orthorhombic Ba<sub>2</sub>Bi<sub>3</sub> (Immm, No. 71), +2% biaxial strain in the (001) plane
functional: r2SCAN meta-GGA
longest distance from Ba to its first shell of neighbours: 3.736 Å
strain normal to the (001) plane: -0.903 %

triclinic Ba<sub>3</sub>As<sub>2</sub>P<sub>4</sub>N<sub>8</sub>O<sub>6</sub> (P-1, No. 2), +1.2% uniaxial strain along [001]
functional: r2SCAN meta-GGA
longest distance from Ba to its first shell of neighbours: 3.217 Å
mean transverse strain: -0.298 %

monoclinic Ba<sub>2</sub>SrPbSe<sub>4</sub> (P2/m, No. 10), +0.75% biaxial strain in the (001) plane
functional: r2SCAN meta-GGA
longest distance from Ba to its first shell of neighbours: 3.290 Å
strain normal to the (001) plane: -0.722 %

orthorhombic BaAl<sub>2</sub>Se<sub>2</sub>Te<sub>2</sub> (Cccm, No. 66), +2% uniaxial strain along [100]
functional: r2SCAN meta-GGA
longest distance from Ba to its first shell of neighbours: 3.571 Å
mean transverse strain: -0.504 %

orthorhombic Ba<sub>2</sub>SrO<sub>3</sub> (Immm, No. 71), +1.5% uniaxial strain along [010]
functional: r2SCAN meta-GGA
longest distance from Ba to its first shell of neighbours: 2.810 Å
mean transverse strain: -0.366 %

monoclinic Ba<sub>4</sub>SrAu<sub>2</sub>S<sub>7</sub>O (Cm, No. 8), +1.5% biaxial strain in the (100) plane
functional: HSE06 hybrid DFT
longest distance from Ba to its first shell of neighbours: 3.855 Å

monoclinic BaBi<sub>2</sub>O<sub>4</sub> (C2/m, No. 12), -1.2% biaxial strain in the (100) plane
functional: r²SCAN+D3(BJ)
longest distance from Ba to its first shell of neighbours: 2.942 Å
strain normal to the (100) plane: 0.715 %

orthorhombic BaIn<sub>2</sub> (Imma, No. 74), +1.5% biaxial strain in the (001) plane
functional: r2SCAN meta-GGA
longest distance from Ba to its first shell of neighbours: 4.444 Å
strain normal to the (001) plane: -1.216 %

triclinic BaAl<sub>2</sub>SiSe<sub>6</sub> (P1, No. 1), -1.2% biaxial strain in the (010) plane
functional: HSE06 hybrid DFT
longest distance from Ba to its first shell of neighbours: 3.788 Å
strain normal to the (010) plane: 0.707 %

Ba2CaWO6 (C2/m), +2% uniaxial strain along [001]
functional: r2SCAN meta-GGA
longest distance from Ba to its first shell of neighbours: 3.305 Å
mean transverse strain: -0.560 %

BaCu4As2 (Cmmm), +2.4% biaxial strain in the (100) plane
functional: r2SCAN meta-GGA
longest distance from Ba to its first shell of neighbours: 3.852 Å
strain normal to the (100) plane: -1.449 %

triclinic Ba2LaRuO6 (#2), biaxially strained by -0.5% in the (100) plane
functional: HSE06 hybrid DFT
remark: not the ground state
longest distance from Ba to its first shell of neighbours: 3.370 Å
strain normal to the (100) plane: 0.580 %